Computed values

Task: estimate the HSE06 result for the iron interstitial (Fe_i) in tetragonal ordered Ge0.25Si0.75 (P-4m2) (an ordered alloy) (remark: a lower state may be missing; this method missed its lab check on levels).
Answer: ZPL energy for hole capture by the 0 charge state 0.67 eV

Task: estimate the r²SCAN with HSE06 band edges result for the boron interstitial (B_i) in α-Al2O3 (remark: a lower state may be missing).
Answer: ZPL energy for hole capture by the +1 charge state 4.76 eV, reorganization energy for hole capture by the q = +1 defect 1.75 eV, average phonon energy for hole capture in charge state +1 112 meV, crossing-point barrier for nonradiative multiphonon hole capture by the center in charge state +1 1.30 eV and emission FWHM at 300 K for hole capture in charge state +1 1.05 eV

Task: estimate the HSE06 result for the ruthenium interstitial (Ru_i) in bixbyite In2O3 (remark: a lower state may be missing; this method missed its lab check on levels).
Answer: ZPL energy for hole capture by the +2 charge state 1.55 eV, reorganization energy for hole capture by the q = +2 defect 1.01 eV, average phonon energy for hole capture in charge state +2 55 meV, lower bound on the Huang–Rhys factor S for hole capture in charge state +2 18.2 and crossing-point barrier for nonradiative multiphonon hole capture by the center in charge state +2 0.07 eV

Task: estimate the r²SCAN+rVV10 with HSE06 band edges result for carbon substituting for sulfur (C_S) in wurtzite CdS.
Answer: ZPL energy for hole capture by the -1 charge state 1.15 eV, reorganization energy for hole capture by the q = -1 defect 0.41 eV, average phonon energy for hole capture in charge state -1 22 meV, lower bound on the Huang–Rhys factor S for hole capture in charge state -1 19.1, crossing-point barrier for nonradiative multiphonon hole capture by the center in charge state -1 0.33 eV and emission FWHM at 300 K for hole capture in charge state -1 0.35 eV

Task: estimate the DD-RSH-CAM result for the sodium interstitial (Na_i) in triclinic ordered Hf0.5Zr0.5O2 (P-1) (an ordered alloy) (remark: a lower state may be missing; the carriers may be the host's own; this method missed its lab check on levels).
Answer: ZPL energy for hole capture by the 0 charge state 5.80 eV, reorganization energy for hole capture by the q = 0 defect 1.05 eV, emission maximum assuming radiative hole capture by a center of charge 0 4.75 eV and emission FWHM at 300 K for hole capture in charge state 0 0.67 eV

Task: estimate the r²SCAN with HSE06 band edges result for Re on Zn's site in ZnInGaO4 (R3m) (remark: an unsure finite-size correction).
Answer: ZPL position for electron capture by a center of charge +4 2.11 eV, lattice relaxation energy for electron capture by the +4 charge state 0.91 eV, average vibrational quantum for electron capture by a centre of charge +4 82 meV, lower bound on the electron–phonon coupling strength (Huang–Rhys S) for electron capture at defect charge +4 11.1, classical nonradiative multiphonon (NMP) barrier for electron capture in charge state +4 0.40 eV and spectral width of the emission at T = 300 K (e⁻ capture, initial q = +4) 0.67 eV

Task: estimate the r²SCAN with HSE06 band edges result for Nb on Hf's site in HfO2 (P42/nmc) (remark: this method missed its lab check on levels).
Answer: ZPL energy for hole capture by the 0 charge state 4.13 eV, reorganization energy for hole capture by the q = 0 defect 1.05 eV, average phonon energy for hole capture in charge state 0 67 meV, lower bound on the Huang–Rhys factor S for hole capture in charge state 0 15.6, crossing-point barrier for nonradiative multiphonon hole capture by the center in charge state 0 2.27 eV and emission FWHM at 300 K for hole capture in charge state 0 0.67 eV

Task: estimate the DD-RSH-CAM result for a Mn atom occupying a C lattice site in 4H-silicon carbide (P63mc) (lattice site of multiplicity 2 and Wyckoff letter a, bonded to 4 Si, bond lengths averaging 1.89 Å) (remark: this method missed its lab check on levels).
Answer: ZPL energy for hole capture by the +1 charge state 1.92 eV, reorganization energy for hole capture by the q = +1 defect 0.56 eV, average phonon energy for hole capture in charge state +1 55 meV, lower bound on the Huang–Rhys factor S for hole capture in charge state +1 10.2, crossing-point barrier for nonradiative multiphonon hole capture by the center in charge state +1 0.84 eV and emission maximum assuming radiative hole capture by a center of charge +1 1.37 eV

Q: What does DD-RSH-CAM give for K on Mo's site in 2H-MoS2 (P63/mmc) (remark: not converged with the cell's size; a lower state may be missing)?
A: The ZPL position for electron capture by a center of charge -1 is 0.82 eV, the lattice relaxation energy for electron capture by the -1 charge state is 0.17 eV, the average vibrational quantum for electron capture by a centre of charge -1 is 23 meV, the lower bound on the electron–phonon coupling strength (Huang–Rhys S) for electron capture at defect charge -1 is 7.5, the classical nonradiative multiphonon (NMP) barrier for electron capture in charge state -1 is 0.61 eV and the luminescence peak if a centre of charge -1 captures an electron radiatively is 0.65 eV.

Task: estimate the DD-RSH-CAM result for interstitial Ru in CaF2 (Fm-3m) (remark: a lower state may be missing; this method missed its lab check on levels).
Answer: ZPL energy for hole capture by the +1 charge state 6.92 eV, reorganization energy for hole capture by the q = +1 defect 2.43 eV, average phonon energy for hole capture in charge state +1 45 meV, lower bound on the Huang–Rhys factor S for hole capture in charge state +1 53.7, crossing-point barrier for nonradiative multiphonon hole capture by the center in charge state +1 2.07 eV and emission maximum assuming radiative hole capture by a center of charge +1 4.49 eV

Task: estimate the DD-RSH-CAM result for the titanium interstitial (Ti_i) in cubic BAs (remark: a lower state may be missing; a charge may not be stable; this method missed its lab check on levels).
Answer: ZPL position for electron capture by a center of charge +2 1.52 eV, lattice relaxation energy for electron capture by the +2 charge state 0.06 eV, luminescence peak if a centre of charge +2 captures an electron radiatively 1.46 eV and spectral width of the emission at T = 300 K (e⁻ capture, initial q = +2) 0.13 eV

Q: What does r²SCAN with HSE06 band edges give for copper substituting for zinc (Cu_Zn) in wurtzite ZnO (remark: this method missed its lab check on levels)?
A: The ZPL position for electron capture by a center of charge +1 is 1.59 eV, the lattice relaxation energy for electron capture by the +1 charge state is 0.36 eV, the average vibrational quantum for electron capture by a centre of charge +1 is 62 meV, the lower bound on the electron–phonon coupling strength (Huang–Rhys S) for electron capture at defect charge +1 is 5.9, the classical nonradiative multiphonon (NMP) barrier for electron capture in charge state +1 is 1.04 eV and the spectral width of the emission at T = 300 K (e⁻ capture, initial q = +1) is 0.39 eV.